1. K2 Mn1 O7 P2 (P2$_{1}$/c): r²SCAN+U hole mass (along c) 11 m_e, hole mass (along b) 34 m_e
2. sodium metaphosphate (Pnma): r²SCAN hole mass (along a) 17 m_e, hole mass (along b) 18 m_e
3. Ra3 S7 Ti2 (I4/mmm): r²SCAN+rVV10 hole mass (in the ab plane) 0.57 m_e, hole mass (along c) 15 m_e
4. Bi2 Cs4 O5 (Cm): r²SCAN+rVV10 hole mass (at 3° from c) 4.6 m_e, hole mass (along b) 8.7 m_e, hole mass (at 3° from the normal to the bc plane) 19 m_e
5. B6 Cu9 O22 Ti2 (P$\bar{1}$): r²SCAN hole mass (at 15° from b) 48 m_e
6. K3NdV2O8 (P21/m): r²SCAN hole mass (at 5° from a) 9.5 m_e, hole mass (along b) 11 m_e, hole mass (at 5° from the normal to the ab plane) 20 m_e
7. Ca3CdS4 (P4/mmm): r²SCAN hole mass (in the ab plane) 0.40 m_e
8. Ag3 F14 Hf2 (P$\bar{1}$): r²SCAN hole mass (at 45° from b) 5.3 m_e, hole mass (at 25° from the normal to the bc plane) 8.1 m_e, hole mass (at 40° from the normal to the ab plane) 22 m_e
9. Ac1 N1 O4 (Pmmn): r²SCAN hole mass (along b) 1.6 m_e, hole mass (along a) 3.7 m_e, hole mass (along c) 5.5 m_e
10. Br8 Cs1 Pa1 Tl2 (P2/m): r²SCAN+rVV10 hole mass (along b) 2.6 m_e, hole mass (at 19° from the normal to the ab plane) 3.6 m_e, hole mass (at 19° from a) 18 m_e
11. rubidium hypophosphite (Pnma): r²SCAN hole mass (along a) 2.9 m_e, hole mass (along b) 13 m_e, hole mass (along c) 22 m_e
12. Dy2 Hf1 Li2 S6 (C2/m): r²SCAN hole mass (at 5° from the normal to the ab plane) 0.50 m_e, hole mass (along b) 2.0 m_e, hole mass (at 5° from a) 2.0 m_e
13. Br8 Ga2 Mg3 (C2/m): r²SCAN+rVV10 hole mass (at 10° from a) 0.60 m_e, hole mass (at 10° from the normal to the ab plane) 1.6 m_e, hole mass (along b) 2.0 m_e
14. C2 Cs1 N5 (C2/c): r²SCAN hole mass (along c) 3.0 m_e, hole mass (along b) 24 m_e
15. chalcopyrite BeGeP$_{2}$: r²SCAN hole mass (in the ab plane) 0.36 m_e, hole mass (along c) 0.39 m_e
16. Ag2 Te4 Tm1 Y1 (Cmm2): r²SCAN+rVV10 hole mass (along c) 0.36 m_e, hole mass (along b) 0.48 m_e, hole mass (along a) 0.48 m_e
17. C$_{4}$HN$_{7}$O$_{3}$ (P2$_{1}$/c): r²SCAN+rVV10 hole mass (along b) 3.2 m_e, hole mass (at 27° from the normal to the bc plane) 15 m_e
18. Hf1 O8 Sr1 V2 (C2/m): r²SCAN hole mass (along b) 1.3 m_e, hole mass (at 37° from c) 2.7 m_e, hole mass (at 37° from the normal to the bc plane) 9.0 m_e
19. Tl5Te2Br (I4/mcm): r²SCAN+rVV10 hole mass (in the ab plane) 0.25 m_e, hole mass (along c) 0.23 m_e
20. Cl12 Mg5 Zn1 (C2/m): r²SCAN+rVV10 hole mass (normal to the ab plane) 1.7 m_e, hole mass (along a) 8.1 m_e, hole mass (along b) 9.5 m_e
21. Ag2 Al2 Bi2 Cl8 S3 (P$\bar{6}$2c): r²SCAN+rVV10 hole mass (in the ab plane) 0.43 m_e
22. Fe10OF19 (Amm2): r²SCAN+U hole mass (along a) 9.0 m_e
23. F8 Sb2 V1 (C2/c): r²SCAN+U hole mass (at 4° from a) 38 m_e
24. Dy1 Li2 Se4 Tm1 (P2/m): r²SCAN hole mass (normal to the bc plane) 0.37 m_e, hole mass (along b) 1.8 m_e, hole mass (along c) 1.8 m_e
25. CsNaC2 (Pbcm): r²SCAN hole mass (along a) 3.3 m_e, hole mass (along b) 9.8 m_e, hole mass (along c) 23 m_e
26. Ga1 O6 Sr2 W1 (P2$_{1}$/c): r²SCAN+U hole mass (at 4° from the normal to the ab plane) 4.3 m_e, hole mass (along b) 6.6 m_e, hole mass (at 4° from a) 8.8 m_e
27. (H3O)2HfF6 (P-3m1): r²SCAN+rVV10 hole mass (in the ab plane) 36 m_e, hole mass (along c) 10 m_e
28. Sr2SbI (R-3m): r²SCAN+rVV10 hole mass (in the ab plane) 1.4 m_e, hole mass (along c) 2.2 m_e
29. Ba1 Mn1 Sr1 Te3 (Pnma): r²SCAN+rVV10 hole mass (along c) 1.0 m_e, hole mass (along a) 1.7 m_e, hole mass (along b) 4.5 m_e
30. Na3PO3Se (R3c): r²SCAN hole mass (in the ab plane) 15 m_e, hole mass (along c) 2.3 m_e
31. As1 Ru1 Te1 (P2$_{1}$/c): r²SCAN hole mass (at 2° from a) 0.40 m_e, hole mass (along b) 0.89 m_e, hole mass (at 2° from the normal to the ab plane) 1.4 m_e
32. Ag1 I3 K2 (Pnma): r²SCAN+rVV10 hole mass (along b) 2.7 m_e, hole mass (along c) 10 m_e, hole mass (along a) 11 m_e